Within DFT-LDA, Co3Ge2 [P-6m2] is found to have a density of states within about 0.2 eV of the Fermi level of 1.049 states/eV per atom, a spin polarisation near the Fermi level of -32.60 % and a largest spin moment on one atom of 0.611 μB. Within PW91, hexagonal ZrBaSe₃ [P6₃/mmc, no. 194] (lattice fixed to that of BaZrS₃) is found to have a density of states within about 0.2 eV of the Fermi level of 0.260 states/eV per atom. Within DFT (PBEsol), tetragonal ZnHgFeCr [P4mm, no. 99] (at 8 gigapascals) (remark: not the ground state) is found to have a density of states within about 0.2 eV of the Fermi level of 0.825 states/eV per atom, a mean Fermi velocity of 2.044 10⁵ m/s, a spin polarisation near the Fermi level of -44.78 % and a largest spin moment on one atom of 2.692 μB. Within r²SCAN+rVV10, ZrCu [Pm-3m] is found to have a density of states within about 0.2 eV of the Fermi level of 1.382 states/eV per atom, a mean Fermi velocity of 2.927 10⁵ m/s, a shear modulus (Hill average) of 28.22 GPa, a Young's modulus (Hill average) of 78.96 GPa, an elastic constant C11 of 150.8 GPa and an elastic constant C12 of 120.3 GPa. In experiments on ZrCu (amorphous), the shear modulus is 31.25 GPa (metallic glass) and the Young's modulus is 85.3 GPa (293 K).